Calculated properties

When Ta5Al (Cmmm, #65) is calculated with PET-OMat-S (machine-learned potential), the lowest ω_opt(Γ) (< 0 if imaginary) is 67.77 cm^-1.